ordered HgTl₂Se₀.₅Te₀.₅ in P2/m, No. 10 was studied in PBEsol, where its mean atomic volume equals 30.4 Å3/atom.
NiGe (nickel germanide) in P2₁3, No. 198 was studied in LDA, where its D(E) averaged from about 0.2 eV below to about 0.2 eV above E_F equals 0.399 states/eV per atom.
HfS₂SnTe₂ in Imma, No. 74 (+2.4% isotropic strain within the (001) plane) was studied in PET-MAD-S 1.6 (machine-learned potential), where its total energy per atom referenced to zero strain equals 5.754 meV atom⁻¹ and its mean biaxial stress (tension positive) equals 1.369 GPa.
Ga₂N₆Na₃Tl₃ in P6̄, No. 174 (fixed Na₃In₃Ga₂N₆ cell) was studied in revTPSS, where its D(E) averaged from about 0.4 eV below to about 0.4 eV above E_F equals 0.441 states/eV per atom.